formula; space group; system; theory; remark; formation enthalpy [eV atom⁻¹]
hexagonal YZr₈; No. 191; -; MACE-MPA-0 (machine-learned potential); -; 0.05
orthorhombic AuIn₅; No. 65; -; r2SCAN meta-GGA; -; -0.02
WPtNi2Al4; R3m; -; SevenNet-0 (machine-learned potential); -; -0.56
monoclinic ScCoBC; No. 6; Pm ordering, 100% unlike pairs; AM05; doubtful: it includes the strain energy of another functional's geometry; -0.35
tetragonal Au₂AgSn; No. 123; -; r2SCAN meta-GGA; -; -0.04
tetragonal FeNiCu₂; No. 119; -; r2SCAN meta-GGA; -; 0.06
Cu6Al; R-3; -; MS-PBEl; doubtful: it includes the strain energy of another functional's geometry; -0.06
Cs2PbTe2; Ibam; -; HSE06 hybrid DFT; -; -0.90